DFT results

| compound | symmetry | case | theory | remark | result |
|---|---|---|---|---|---|
| clean GaAs(111)B-2×2 | - | neutral Te atom on As's site, 1.66 nm² cell | rev-vdW-DF2//r2SCAN+rVV10 | r2SCAN+rVV10 missed its lab check | segregation energy from the fifth atomic layer to an adatom's place (negative if favourable) -0.20 eV; segregation energy from the fifth atomic layer to the top atomic layer (a threefold site) (negative if favourable) -0.51 eV; segregation energy from the fifth atomic layer to the third atomic layer (negative if favourable) 0.03 eV |
| amorphous In-Ga-Zn oxide (In:Ga:Zn = 3:2:1) | - | Zn atom (bonded to 5 O; 3.97 Å from the defect) at interstitial H (charge +1; as a hydroxyl; nearest metals Ga at 2.4 Å, Zn at 2.7 Å, In at 2.7 Å, Ga at 2.8 Å and In at 3.2 Å) | r2SCAN | not checked against measurements; a learned potential made the glass; without the cell's charged background, about 0.2 eV higher per unit of positive charge; with the core hole its sign may differ | initial-state Zn 1s binding-energy shift (relative to its element's mean in the defect-free film) -0.20 eV; initial-state Zn 1s binding-energy shift (relative to the same atom without the defect) -0.02 eV |
| the gas-phase oxygen transfer Ru(CO)3 + N2O → RuO(CO)3 + N2 | - | - | transition-state theory with Eckart tunneling on PBE0-D3(BJ)//ωB97X-D3(BJ) | the same calculation in ωB97M-V missed its lab check on rates; spin-contaminated; overstated, as the saddle lies below the reactants; a far lower saddle may exist | log10 of the rate constant in cm³ molecule⁻¹ s⁻¹ (100 °C, high-pressure limit) -16.5; log10 of the rate constant in cm³ molecule⁻¹ s⁻¹ (200 °C, high-pressure limit) -15.9; log10 of the rate constant in cm³ molecule⁻¹ s⁻¹ (300 °C, high-pressure limit) -15.5; log10 of the rate constant in cm³ molecule⁻¹ s⁻¹ (400 °C, high-pressure limit) -15.2 |
| titanium carbide (TiC) | Fm-3m | Fe(Ti) center, rich limits set by the pure elements or spontaneous vacancies, ignoring other compounds | PBEsol on r2SCAN geometries | not checked against measurements | solution energy (Ti-rich, Fe from bulk Fe) 2.32 eV; solution energy (C-rich, Fe from bulk Fe) 1.65 eV |
| rearranged form of fluorinated β-Ga2O3(010), with terminal F and bridging F | - | recoil ejection of O from the surface, kick along the outward normal to the O atom, which has 3 O-Ga bonds to the surface and lies 1.75 Å below the highest atom, 1.37 nm² cell at 0 K | r2SCAN | not checked against measurements | frozen-atom removal energy (to take neutral O far away with every atom frozen) 7.98 eV |
| InGaAs2 | - | recoiling Ga atom, CuAu-ordered zinc blende structure, bonded to 4 As, 144-atom cell at 0 K, kicked along [0.33 -1 -0.5], 25° from pointing at a bonded neighbour, on a line that passes 1.0 Å from the As atom 2.3 Å ahead, one trajectory after a recoil of 11.9 eV | r2SCAN | not checked against measurements | energy stored in the relaxed damage 3.52 eV |
| a-InGaZnO (In:Ga:Zn = 2:1:3) | - | H atom (of a hydroxyl; nearest O at 0.976 and 1.81 Å; its O has Zn at 1.93 Å (which has 4 O), Zn at 2.08 Å (5 O), Zn at 2.14 Å (5 O)) at interstitial H (charge -1; as a hydroxyl; nearest metals Zn at 2.3 Å, Zn at 2.4 Å, Zn at 2.5 Å, Zn at 2.6 Å and In at 2.8 Å) | r2SCAN | such values missed their lab check, which had only other elements; a learned potential made the glass; metals trap two of the electrons, and in HSE06 such forms are almost never as stable as charge +1; includes a lasting rearrangement of the glass | quadrupole coupling C_Q of ²H 0.256 MHz; field-gradient asymmetry η 0.06 |
| bare Al(111) | - | C atom (in C11H10Co2O5; bonded to 2 C and 2 Co) of the adsorbed product of the step CCTBA → CO* + C11H10Co2O5* (CCTBA dissociates at its Co-C bond), coverage 0.91 per nm² | r2SCAN on r2SCAN+rVV10 geometries | the product may have lower forms; a charge-transfer final state, so the main line may lie higher | Bader charge of C (with the core hole, counting its charge) -1.21 e; adsorbate's gain of Bader electrons with the core hole (which overstates the charge transfer) 0.80 |
| slab model of the monoclinic Hf0.5Zr0.5O2 (110) surface (P21/c, free-standing, 8 cation layers) | - | Hf and Zr in alternate planes, with 3 NH3 taken up on each face per 38 Å² cell | r2SCAN+rVV10 | not checked against measurements; some molecules are loosely bound and turn easily; sensitive to the arrangement of H | change from the bulk in the spacing between cation layers 7 and 8 (counted from the face with the higher vacuum level) -4.8 % |
| bare monoclinic ZrO2(-111) | - | ordered monolayer of the phosphonic acid C11H26NO3P (R-PO(OH)2 → RPO3H* + H*, R = 11-aminoundecyl, H* on a surface anion), 2.25 molecules per nm², 1 per cell | BEEF-vdW on rev-vdW-DF2 geometries | this kind of calculation missed its lab check; such changes were mostly too negative; protons moved, so the layer isn't quite the equation's product | change in work function on coating (the step in the vacuum level, with no band bending) -1.36 eV |
| Bi-doped anatase TiO2 with 1 Bi on the Ti sublattice and 1 H at interstitial sites per 16 f.u. | - | lowest arrangement found, stress-free, space group Pm, the ideal anatase cell's axes a ≤ b | PBEsol on r2SCAN+rVV10 geometries | not checked against measurements | mean Born effective charge of Ti along a 6.40 e; mean Born effective charge of Ti along b 6.23 e; mean Born effective charge of Ti along c 5.53 e; mean Born effective charge of Bi along a 5.06 e; mean Born effective charge of Bi along b 4.59 e; mean Born effective charge of Bi along c 4.88 e |
| first transition state in the aqueous cleavage of the Si-Sb bond of SiH2(OH)-SbH2 (a cluster model of antimony-doped silicon) by water (helped by H3PO4) | - | 3 further explicit waters, etchant at 1 mol/L, direct path with no adduct; at this point: Si-O forms, Si-Sb breaks and H transfer | B3LYP-D4/C-PCM | - | Si-Sb distance (bond to the leaving group) 3.118 Å; magnitude of the imaginary frequency 50 cm-1; Si-O distance (forming bond) 1.740 Å; angle between the forming bond and the bond to the leaving group 178 degrees |